Relaxed structures from a DFT study of a Ga vacancy near the interface of Al2O3 on In0.5Ga0.5As(110)

They can include metastable forms and reference structures, such as a clean host or a free molecule. Learned potentials proposed many of the starting structures, and made any amorphous part.

A periodic cell (Al60As54Ga29H4In24O90, charge +3), relaxed in r2SCAN:
261
Lattice="11.849 0 0 0 12.4576 0 0.4713 -0.3127 30.4117" pbc="T T T"
As 1.663 4.099 0.176
As 7.36 8.283 0.2
As 1.707 8.188 0.28
As 7.829 4.167 0.43
As 1.641 12.393 0.366
Ga 3.137 6.101 0.492
Ga 9.087 1.92 0.627
Ga 8.908 6.477 0.655
Ga 8.94 10.064 0.724
As 7.738 12.302 0.829
Ga 2.767 2.055 0.866
Ga 2.76 10.283 0.853
H 8.542 12.332 2.116
In 0.223 4.119 2.371
In 6.127 4.146 2.471
In 0.268 8.217 2.465
In 6.058 8.204 2.478
In 0.163 12.348 2.531
As 10.488 2.03 2.636
As 4.462 2.106 2.64
As 4.436 6.153 2.614
As 10.44 6.198 2.572
As 10.44 10.239 2.666
As 4.408 10.255 2.682
In 5.854 12.388 2.719
As 1.672 4.082 4.608
As 7.648 4.076 4.61
Ga 9.024 6.14 4.63
As 7.622 8.211 4.61
Ga 3.07 2.025 4.708
Ga 9.04 1.994 4.669
Ga 3.106 6.106 4.676
As 1.757 8.216 4.657
Ga 8.987 10.278 4.678
As 1.687 12.407 4.697
As 7.617 12.382 4.702
Ga 3.055 10.319 4.753
In 11.847 0.021 6.737
In 11.863 3.97 6.665
In 6.106 4.059 6.74
As 10.357 6.151 6.714
In 6.025 8.2 6.691
In 11.947 8.219 6.672
As 10.35 10.312 6.738
As 4.453 2.007 6.779
As 4.442 6.119 6.752
As 4.481 10.331 6.794
In 6.12 -0.034 6.854
As 10.113 2.032 6.878
Ga 3.027 1.954 8.815
As 1.617 4.005 8.773
As 7.761 3.96 8.763
Ga 3.019 6.051 8.774
Ga 8.977 6.082 8.778
As 1.69 8.174 8.756
As 7.606 8.179 8.783
Ga 3.031 10.256 8.798
Ga 8.963 10.268 8.791
As 1.639 12.35 8.8
As 7.823 -0.011 8.901
As 10.112 1.859 10.83
In 6.092 3.921 10.81
In 11.827 3.874 10.847
As 4.446 6.014 10.787
In 5.998 8.111 10.848
In 11.943 8.119 10.831
As 4.437 10.225 10.835
As 10.341 10.208 10.841
In 6.05 12.301 10.836
In 11.871 -0.102 10.885
As 4.419 1.908 10.876
As 10.331 6.05 10.867
Ga 8.87 10.203 12.827
As 1.668 3.918 12.909
Ga 3.085 5.96 12.85
Ga 8.921 5.994 12.908
As 1.747 8.086 12.853
As 7.572 8.089 12.942
Ga 3.106 10.173 12.911
As 1.729 12.247 12.909
Ga 3.083 1.879 12.983
Ga 8.931 1.855 13.003
As 7.549 3.941 13
As 7.514 12.277 13.02
In 11.829 8.057 14.784
As 10.284 10.153 14.793
As 10.316 5.952 14.949
In 11.902 12.18 14.91
As 10.414 1.828 15.021
As 4.353 6.015 14.964
As 4.426 10.139 15.017
As 4.412 1.893 15.129
In 6.009 3.946 15.147
In 11.993 3.934 15.062
In 6.008 8.049 15.052
In 6.031 12.252 15.248
Ga 2.568 6.31 16.654
Ga 2.713 9.925 16.78
Ga 8.984 10.05 16.878
Ga 2.81 1.964 17.026
As 7.935 3.698 17.04
As 1.669 12.22 16.966
Ga 9.028 5.913 17.066
As 1.054 8.158 17.07
As 7.92 12.27 17.108
As 7.575 7.95 17.188
As 1.491 4.154 17.302
Ga 9.703 1.759 17.453
O 3.553 6.683 18.243
H 3.48 9.517 18.184
H 7.173 3.802 18.342
O 10.372 10.026 18.264
O 10.879 2.886 18.496
O 3.413 1.496 18.889
O 9.976 5.567 18.86
O 10.461 0.561 18.978
O 4.994 4.148 19.107
Al 11.382 4.517 19.167
Al 11.013 11.403 19.171
Al 2.136 0.175 19.32
Al 3.836 5.404 19.4
Al 3.871 8.027 19.373
O 5.274 9.141 19.545
Al 7.074 8.52 19.628
O 8.087 9.958 19.649
Al 9.78 9.164 19.726
O 0.805 11.242 19.76
O 8.797 7.732 19.855
Al 11.196 1.887 20.003
Al 4.031 2.77 19.967
O 6.307 11.694 19.975
O 2.8 4.184 20.207
O 3.25 11.306 20.183
O 1.127 1.41 20.271
Al 9.002 6.097 20.257
O 2.287 8.409 20.28
Al 4.932 10.696 20.338
O 5.95 2.375 20.401
Al 6.252 4.097 20.374
O 0.684 5.729 20.378
O 4.563 6.681 20.411
O 7.354 5.463 20.499
Al 1.921 10.144 20.526
O 11.308 8.607 20.654
O 10.104 10.822 20.738
Al 6.339 0.757 20.772
O 10.941 3.65 20.772
Al 8.152 11.262 20.768
Al 0.802 7.442 20.863
O 8.079 0.598 21.084
O 6.751 8.021 21.391
Al 1.682 4.676 21.489
O 3.568 2.208 21.648
Al 5.913 6.43 21.557
O 10.681 1.219 21.673
Al 1.882 1.845 21.801
O 5.417 4.612 21.86
O 9.831 5.997 21.868
Al 11.214 10.017 21.967
O 5.253 0.456 22.064
O 1.223 10.02 22.145
O 5.024 10.254 22.089
Al 9.027 1.469 22.239
Al 10.202 4.269 22.262
O 7.785 10.559 22.387
O 1.16 3.263 22.514
O 8.748 3.199 22.616
Al 6.492 9.313 22.554
O 2.641 5.51 22.701
O 0.582 7.122 22.679
O 1.437 0.556 22.956
Al 4.83 2.024 22.99
Al 10.644 7.214 22.997
Al 11.489 0.474 23.059
O 5.189 6.683 23.135
O 10.442 8.943 23.165
Al 4.772 11.656 23.24
Al 4.345 5.101 23.326
O 11.057 11.297 23.295
O 8.953 0.494 23.713
O 11.147 4.454 23.722
Al 1.978 9.718 23.716
O 2.898 8.237 23.827
O 6.456 2.013 23.884
Al 1.975 6.679 23.905
O 4.287 3.477 24.022
Al 7.969 11.447 23.963
O 4.099 0.787 24.146
Al 7.592 3.353 24.122
O 3.234 10.936 24.13
O 6.157 8.8 24.181
O 6.265 11.736 24.193
Al 0.478 3.063 24.297
O 11.194 1.625 24.356
Al 4.54 7.718 24.393
Al 2.361 0.635 24.484
O 10.141 6.78 24.622
Al 10.73 10.092 24.599
O 6.901 4.803 24.658
O 3.625 6.084 24.904
O 0.708 9.736 24.913
O 2.075 2.306 24.96
O 8.879 10.325 24.958
Al 9.523 1.339 25.229
Al 6.004 0.711 25.284
Al 11.245 5.403 25.264
O 8.827 2.975 25.352
O 0.923 6.459 25.388
Al 3.712 2.867 25.57
O 12.094 3.902 25.859
Al 6.568 8.57 25.899
O 2.077 -0.141 26.031
O 7.726 0.514 25.961
Al 3.343 11.074 25.961
O 7.535 7.07 26.069
O 4.831 8.244 26.117
Al 9.284 7.095 26.156
O 5.009 1.857 26.343
Al 6.855 5.374 26.291
O 4.939 11.54 26.321
O 10.788 10.377 26.382
Al 3.8 5.679 26.64
O 3.007 4.057 26.735
O 10.216 5.716 26.767
O 2.533 9.771 26.826
Al 0.67 10.001 26.772
Al 8.992 10.159 26.789
O 10.106 1.472 26.879
O 7.145 9.881 26.929
O 5.386 5.509 27.102
Al 1.198 6.873 27.139
Al 8.994 3.108 27.155
Al 1.335 3.73 27.238
O 9.461 8.429 27.293
O 2.914 7.025 27.442
O 7.741 4.367 27.485
Al 3.755 8.625 27.508
O 12.174 8.332 27.61
Al 7.921 0.392 27.728
Al 5.764 10.791 27.703
Al 1.77 0.392 27.774
O 0.956 2.04 27.816
O 0.763 5.324 27.96
O 0.52 11.529 27.97
O 9.085 11.524 27.99
Al 4.954 1.267 28.095
Al 11.097 1.915 28.244
O 6.284 -0.064 28.312
O 3.378 0.619 28.3
O 8.049 2.043 28.269
O 10.411 3.563 28.324
Al 10.872 5.263 28.35
O 4.744 9.634 28.495
Al 10.673 8.304 28.623
Al 6.952 3.371 28.84
Al 10.737 11.532 28.782
O 5.43 2.628 29.037
O 10.523 6.654 29.369
O 10.709 0.765 29.512
O 10.593 9.861 29.505
H 4.676 5.838 29.764

A periodic cell (Al60As54Ga29H4In24O90, charge +3), relaxed in r2SCAN:
261
Lattice="11.849 0 0 0 12.4576 0 0.4713 -0.3127 30.4117" pbc="T T T"
As 1.665 4.095 0.171
As 7.358 8.263 0.201
As 1.706 8.179 0.269
As 7.824 4.144 0.428
As 1.655 12.397 0.352
Ga 3.141 6.095 0.491
Ga 9.082 1.897 0.628
Ga 8.904 6.454 0.656
Ga 8.939 10.04 0.727
Ga 2.766 10.275 0.821
As 7.735 12.281 0.822
Ga 2.784 2.059 0.857
H 8.539 12.309 2.108
In 0.228 4.116 2.369
In 6.135 4.145 2.479
In 0.273 8.21 2.458
In 6.06 8.199 2.479
In 0.171 12.348 2.513
As 10.492 2.026 2.629
As 4.47 2.108 2.638
As 4.439 6.147 2.614
As 10.443 6.192 2.568
As 10.45 10.237 2.658
As 4.411 10.251 2.654
In 5.853 12.385 2.708
As 1.674 4.088 4.611
As 7.662 4.086 4.616
Ga 9.036 6.15 4.63
As 1.764 8.22 4.648
As 7.636 8.221 4.603
As 1.704 -0.042 4.673
Ga 3.081 2.038 4.705
Ga 9.041 1.996 4.659
Ga 3.115 6.112 4.681
Ga 3.059 10.325 4.721
Ga 8.999 10.289 4.67
As 7.621 12.387 4.686
In 11.867 0.049 6.709
In 11.874 3.996 6.681
As 10.365 6.173 6.719
In 0.113 8.236 6.669
In 6.04 8.225 6.683
As 10.373 10.335 6.724
In 6.121 -0.019 6.834
As 4.469 2.035 6.773
In 6.128 4.081 6.751
As 4.46 6.143 6.754
As 4.489 10.352 6.752
As 10.125 2.039 6.864
As 1.659 -0.051 8.775
Ga 3.051 2.009 8.814
As 7.767 4.021 8.795
As 1.641 4.062 8.775
Ga 3.04 6.109 8.776
Ga 8.997 6.134 8.792
As 1.704 8.228 8.754
As 7.625 8.231 8.774
Ga 3.046 10.309 8.752
Ga 8.987 10.314 8.774
As 7.844 0.035 8.852
In 6.082 -0.063 10.814
In 11.879 -0.011 10.848
As 10.137 1.971 10.806
In 6.106 4.022 10.838
As 4.453 6.104 10.799
In 6.021 8.188 10.84
In 11.967 8.199 10.841
As 4.469 10.31 10.766
As 10.363 10.288 10.83
As 4.444 1.992 10.879
In 11.866 3.959 10.86
As 10.36 6.131 10.875
Ga 3.126 10.274 12.822
Ga 8.896 10.278 12.819
As 1.733 -0.116 12.876
As 1.702 4.013 12.917
Ga 3.102 6.061 12.869
Ga 8.976 6.103 12.938
As 1.766 8.189 12.866
As 7.592 8.174 12.936
As 7.571 -0.08 12.979
Ga 3.103 1.963 12.986
Ga 8.961 1.968 12.982
As 7.584 4.053 13.015
As 10.281 10.231 14.806
In 11.933 8.215 14.889
As 4.49 10.285 14.866
In 11.879 12.273 14.858
As 10.427 1.942 14.997
As 4.375 6.103 14.979
As 10.394 6.095 14.982
In 6.004 8.151 15.032
As 4.424 1.977 15.135
In 6.023 4.029 15.148
In 12.016 4.03 15.057
In 6.087 -0.093 15.199
Ga 2.615 6.424 16.689
Ga 2.927 10.25 16.737
As 1.609 -0.092 16.918
Ga 8.956 10.085 16.883
Ga 2.791 2.045 17.024
As 7.947 3.74 17.03
Ga 9.044 5.948 17.049
As 7.911 -0.141 17.117
As 1.307 8.42 17.109
As 7.561 7.978 17.174
As 1.501 4.258 17.305
Ga 9.708 1.761 17.432
H 3.885 10.286 17.986
H 7.189 3.901 18.33
O 3.578 6.667 18.322
O 10.338 10.008 18.266
O 10.903 2.865 18.484
O 3.397 1.478 18.878
O 9.981 5.557 18.864
O 10.443 0.545 18.984
O 4.99 4.096 19.13
Al 11.385 4.499 19.157
Al 10.979 11.383 19.175
Al 2.114 0.162 19.292
Al 3.811 5.322 19.414
Al 3.875 7.889 19.563
Al 7.048 8.473 19.624
O 5.189 9.065 19.559
Al 9.755 9.128 19.719
O 8.055 9.913 19.658
O 0.785 11.216 19.715
O 8.771 7.692 19.859
Al 11.19 1.863 20
Al 4.029 2.71 19.98
O 6.273 11.637 19.977
O 2.78 4.116 20.223
O 3.206 11.304 20.219
O 1.114 1.378 20.274
Al 8.997 6.058 20.26
O 2.292 8.394 20.315
Al 4.879 10.659 20.31
O 5.945 2.317 20.391
Al 6.25 4.037 20.396
O 0.693 5.707 20.392
O 7.349 5.414 20.525
O 4.536 6.546 20.515
Al 1.885 10.136 20.526
O 11.292 8.573 20.647
O 10.079 10.784 20.739
Al 6.32 0.701 20.769
O 10.934 3.627 20.767
Al 8.125 11.215 20.775
Al 0.785 7.414 20.884
O 8.059 0.546 21.085
O 6.711 7.972 21.387
Al 1.669 4.632 21.501
Al 5.944 6.347 21.608
O 10.666 1.189 21.674
O 3.559 2.161 21.661
Al 1.871 1.802 21.805
O 5.446 4.523 21.91
O 9.82 5.959 21.874
Al 11.182 9.978 21.97
O 5.247 0.42 22.074
O 1.19 9.991 22.142
O 4.996 10.216 22.072
Al 9.009 1.424 22.235
Al 10.19 4.227 22.264
O 7.762 10.51 22.391
O 1.146 3.218 22.524
Al 6.459 9.276 22.547
O 8.733 3.156 22.612
O 2.631 5.464 22.712
O 0.568 7.091 22.692
O 1.419 0.515 22.96
Al 4.82 1.984 23.002
Al 10.628 7.173 23.008
Al 11.471 0.437 23.06
O 5.202 6.616 23.173
O 10.419 8.902 23.165
Al 4.753 11.614 23.235
Al 4.333 5.047 23.347
O 11.031 11.259 23.295
O 8.932 0.452 23.712
O 11.132 4.414 23.726
Al 1.959 9.676 23.71
O 2.887 8.195 23.817
O 6.442 1.97 23.897
Al 1.963 6.636 23.916
O 4.268 3.429 24.044
Al 7.949 11.402 23.965
Al 7.579 3.311 24.122
O 3.217 10.89 24.127
O 4.082 0.742 24.152
O 6.13 8.764 24.178
O 6.245 11.689 24.195
Al 0.462 3.019 24.305
O 11.176 1.582 24.36
Al 4.524 7.673 24.401
Al 2.344 0.593 24.488
O 10.124 6.74 24.63
Al 10.712 10.052 24.6
O 6.9 4.763 24.662
O 3.599 6.045 24.914
O 0.69 9.693 24.909
O 2.056 2.26 24.972
O 8.861 10.281 24.96
Al 9.505 1.294 25.23
Al 5.988 0.665 25.288
Al 11.228 5.362 25.27
O 8.813 2.932 25.353
O 0.905 6.419 25.394
Al 3.693 2.818 25.588
O 12.077 3.862 25.864
Al 6.551 8.535 25.896
O 2.059 -0.189 26.031
O 7.712 0.467 25.963
Al 3.328 11.03 25.958
O 7.518 7.034 26.069
O 4.816 8.204 26.123
Al 9.267 7.056 26.161
Al 6.842 5.334 26.293
O 4.923 11.495 26.323
O 5 1.814 26.351
O 10.773 10.339 26.381
Al 3.782 5.636 26.649
O 2.99 4.013 26.747
O 10.197 5.675 26.771
O 2.518 9.726 26.824
Al 0.655 9.962 26.77
Al 8.977 10.119 26.791
O 10.088 1.428 26.881
O 7.129 9.841 26.931
O 5.371 5.464 27.099
Al 1.182 6.834 27.144
Al 8.978 3.067 27.156
Al 1.318 3.69 27.246
O 9.446 8.391 27.297
O 2.898 6.984 27.449
O 7.726 4.327 27.488
Al 3.739 8.585 27.514
O 12.158 8.295 27.61
Al 7.908 0.351 27.731
Al 5.748 10.75 27.706
Al 1.756 0.35 27.778
O 0.941 1.999 27.82
O 0.744 5.286 27.963
O 0.507 11.487 27.972
O 9.072 11.483 27.993
Al 4.945 1.226 28.1
Al 11.083 1.874 28.243
O 6.271 -0.105 28.315
O 3.367 0.583 28.289
O 8.032 2.003 28.272
O 10.396 3.522 28.323
Al 10.855 5.224 28.354
O 4.725 9.598 28.501
Al 10.66 8.268 28.625
Al 6.939 3.333 28.846
Al 10.724 11.495 28.783
O 5.418 2.585 29.049
O 10.512 6.618 29.37
O 10.699 0.726 29.513
O 10.585 9.825 29.506
H 4.685 5.829 29.767

A periodic cell (Al60As54Ga29H4In24O90, charge +2, net moment 1 μB), relaxed in r2SCAN:
261
Lattice="11.849 0 0 0 12.4576 0 0.4713 -0.3127 30.4117" pbc="T T T"
As 1.661 4.105 0.172
As 1.646 8.234 0.206
As 7.361 8.269 0.196
As 1.63 12.426 0.331
As 7.823 4.141 0.442
Ga 3.093 6.177 0.503
Ga 9.065 1.902 0.698
Ga 8.898 6.461 0.671
Ga 8.929 10.04 0.764
Ga 2.746 10.303 0.843
Ga 2.771 2.072 0.89
As 7.732 12.286 0.967
H 8.573 12.293 2.229
In 0.235 4.102 2.378
In 0.288 8.211 2.448
In 6.127 4.144 2.501
In 6.054 8.206 2.469
In 0.173 12.348 2.515
As 4.451 6.146 2.591
As 10.459 6.184 2.561
As 4.421 10.262 2.644
As 10.485 2.014 2.702
As 4.475 2.093 2.658
As 10.453 10.231 2.68
In 5.868 12.388 2.899
As 1.732 4.078 4.593
As 7.683 4.077 4.628
Ga 9.05 6.157 4.614
As 1.785 8.196 4.62
As 7.653 8.209 4.579
Ga 3.111 2.012 4.729
Ga 8.984 1.975 4.718
Ga 3.157 6.115 4.668
Ga 3.093 10.302 4.717
Ga 8.976 10.296 4.672
As 1.728 12.385 4.654
As 7.586 12.367 4.965
In 0.163 8.205 6.649
In 6.046 8.206 6.635
In 6.077 4.016 6.695
In 0.182 4.141 6.682
As 4.498 6.104 6.743
As 10.388 6.164 6.702
As 4.508 10.312 6.736
As 10.405 10.319 6.697
In 0.165 -0.051 6.756
As 4.516 1.926 6.79
As 10.416 2.061 6.795
In 6.166 12.329 7.297
As 1.718 8.188 8.749
Ga 3.115 10.221 8.749
As 8.944 1.912 8.819
Ga 3.118 2.026 8.815
As 1.744 4.078 8.774
As 7.711 4.06 8.812
Ga 3.11 6.133 8.77
Ga 9.101 6.111 8.801
As 7.615 8.103 8.765
Ga 9.262 9.852 8.752
As 1.8 12.358 8.778
In 6.148 12.338 10.273
In 12.01 -0.065 10.79
As 4.487 6.086 10.812
In 12.012 8.206 10.842
As 4.513 10.29 10.758
As 10.379 10.313 10.826
As 4.498 1.901 10.859
As 10.415 2.055 10.855
In 6.057 3.991 10.903
In 0.195 4.123 10.864
As 10.394 6.148 10.906
In 6.037 8.183 10.877
As 7.537 -0.067 12.644
Ga 3.163 10.273 12.795
Ga 8.877 10.312 12.797
As 1.755 -0.133 12.885
Ga 8.943 1.957 12.92
As 1.778 4.014 12.945
Ga 3.143 6.092 12.871
As 1.789 8.191 12.877
As 7.631 8.174 12.942
Ga 3.15 1.937 12.96
As 7.624 4.058 13.008
Ga 9.012 6.118 12.973
As 10.275 10.244 14.781
As 4.527 10.29 14.826
In 6.122 -0.082 14.942
In 11.961 8.262 14.898
In 11.886 12.286 14.851
As 10.434 1.957 14.97
In 12.047 4.039 15.043
As 4.411 6.107 14.985
As 10.438 6.112 15.005
In 6.024 8.158 15.026
As 4.444 1.966 15.117
In 6.038 4.017 15.128
Ga 2.635 6.452 16.677
Ga 3.002 10.309 16.724
As 1.613 -0.082 16.916
As 7.937 -0.133 16.933
Ga 8.956 10.066 16.851
Ga 2.804 2.044 17.015
As 7.954 3.743 17.031
Ga 9.056 5.95 17.05
As 1.369 8.477 17.111
As 7.568 7.97 17.177
As 1.521 4.272 17.3
Ga 9.72 1.806 17.388
H 3.991 10.411 17.947
H 7.192 3.898 18.331
O 3.583 6.665 18.325
O 10.321 10.018 18.255
O 10.922 2.876 18.475
O 3.393 1.478 18.887
O 9.981 5.565 18.871
O 10.414 0.559 18.968
O 4.985 4.093 19.138
Al 11.388 4.507 19.16
Al 10.958 11.396 19.162
Al 2.102 0.166 19.287
Al 3.801 5.316 19.412
Al 3.862 7.881 19.572
Al 7.036 8.472 19.619
O 5.171 9.06 19.555
O 8.037 9.918 19.642
Al 9.742 9.136 19.708
O 0.76 11.223 19.716
O 8.763 7.699 19.875
Al 11.175 1.867 19.991
Al 4.019 2.709 19.989
O 6.259 11.641 19.974
O 2.771 4.115 20.227
O 3.184 11.297 20.209
O 1.1 1.381 20.275
Al 8.99 6.062 20.264
O 2.28 8.39 20.323
Al 4.861 10.66 20.293
O 5.935 2.317 20.403
Al 6.242 4.036 20.405
O 0.682 5.704 20.395
O 7.341 5.415 20.528
O 4.519 6.538 20.525
Al 1.86 10.133 20.516
O 11.287 8.58 20.634
O 10.06 10.786 20.728
Al 6.303 0.699 20.778
O 10.914 3.626 20.765
Al 8.106 11.213 20.769
Al 0.772 7.415 20.887
O 8.043 0.543 21.088
O 6.692 7.973 21.384
Al 1.661 4.631 21.506
Al 5.929 6.347 21.613
O 10.652 1.187 21.67
O 3.543 2.166 21.67
Al 1.854 1.802 21.808
O 5.439 4.525 21.919
O 9.81 5.957 21.879
Al 11.168 9.981 21.96
O 5.221 0.418 22.074
O 1.176 9.992 22.139
O 4.977 10.218 22.063
Al 8.995 1.421 22.237
Al 10.178 4.224 22.268
O 7.746 10.508 22.384
O 1.128 3.219 22.525
Al 6.438 9.278 22.544
O 8.721 3.153 22.615
O 2.619 5.464 22.717
O 0.554 7.09 22.692
O 1.403 0.515 22.964
Al 4.804 1.982 23.012
Al 10.615 7.171 23.014
Al 11.455 0.437 23.06
O 5.189 6.617 23.18
O 10.404 8.901 23.152
Al 4.734 11.611 23.234
O 11.013 11.258 23.285
Al 4.321 5.048 23.355
O 8.92 0.449 23.713
O 11.116 4.413 23.734
Al 1.946 9.678 23.71
O 2.873 8.195 23.816
O 6.428 1.964 23.897
Al 1.95 6.635 23.922
Al 7.935 11.399 23.961
Al 7.565 3.304 24.128
O 4.255 3.43 24.052
O 3.202 10.89 24.132
O 4.065 0.74 24.157
O 6.112 8.767 24.176
O 6.232 11.688 24.184
Al 0.447 3.017 24.315
O 11.16 1.58 24.362
Al 4.508 7.675 24.406
Al 2.324 0.591 24.497
O 10.114 6.747 24.637
Al 10.694 10.049 24.59
O 6.896 4.763 24.663
O 3.583 6.045 24.916
O 0.673 9.691 24.902
O 2.043 2.262 24.971
O 8.841 10.272 24.952
Al 9.487 1.286 25.24
Al 5.966 0.648 25.299
Al 11.216 5.362 25.28
O 8.799 2.925 25.358
O 0.891 6.42 25.397
Al 3.678 2.817 25.596
O 12.067 3.861 25.874
Al 6.537 8.538 25.896
O 2.036 -0.188 26.04
O 7.702 0.457 25.965
Al 3.314 11.042 25.97
O 7.507 7.039 26.07
O 4.801 8.208 26.123
Al 9.257 7.063 26.172
O 4.993 1.819 26.35
Al 6.833 5.336 26.294
O 4.919 11.507 26.31
O 10.754 10.347 26.363
Al 3.763 5.634 26.653
O 2.972 4.011 26.753
O 10.18 5.675 26.776
O 2.501 9.732 26.822
Al 0.633 9.97 26.768
Al 8.967 10.124 26.791
O 10.073 1.425 26.891
O 7.117 9.849 26.924
O 5.356 5.465 27.086
Al 8.966 3.07 27.162
Al 1.164 6.842 27.151
Al 1.3 3.688 27.269
O 9.434 8.4 27.305
O 2.882 6.988 27.441
O 7.716 4.331 27.492
Al 3.719 8.589 27.519
O 12.131 8.303 27.596
Al 7.903 0.354 27.736
Al 5.74 10.76 27.701
Al 1.738 0.341 27.813
O 0.92 1.992 27.832
O 0.727 5.293 27.964
O 0.475 11.483 27.972
O 9.06 11.481 28.004
Al 4.938 1.236 28.103
O 6.263 -0.099 28.313
O 3.368 0.575 28.262
Al 11.061 1.869 28.264
O 8.02 2.007 28.274
O 10.385 3.523 28.324
Al 10.839 5.227 28.362
O 4.715 9.61 28.485
Al 10.649 8.276 28.642
Al 10.707 11.498 28.813
Al 6.935 3.338 28.861
O 5.41 2.597 29.045
O 10.501 6.623 29.371
O 10.666 0.728 29.537
O 10.569 9.832 29.526
H 4.637 5.867 29.77
